Computed values

An In atom (neighbours O at 2.06, 2.13, 2.16 and 2.19 Å; H at 1.87 Å; nearest metal Ga at 3.14 Å; 1.87 Å from the defect) at interstitial H (charge -1; as H on metal; nearest metals In at 1.9 Å, In at 2.0 Å, Ga at 2.7 Å, In at 3.2 Å and In at 3.2 Å) in a-InGaO (In:Ga = 3:1) was studied in r²SCAN (remark: not checked against measurements; a learned potential made the glass; usually not the lowest form at this charge; includes a lasting rearrangement of the glass; without the cell's charged background, about 0.2 eV higher per unit of positive charge; with the core hole its sign may differ), where its initial-state In 1s binding-energy shift (relative to its element's mean in the defect-free film) equals 0.21 eV and its initial-state In 1s binding-energy shift (relative to the same atom without the defect) equals -0.19 eV.